Computed values

When cubic Ca4Cl5F3 (P-43m) is calculated with PET-MAD-S 1.6 (machine-learned potential) (remark: doubtful: the cell and its end members may not have kept one structure), the alloy formation enthalpy from the Fm-3m parent compounds CaF2 and CaCl2 is 184.6 meV atom⁻¹.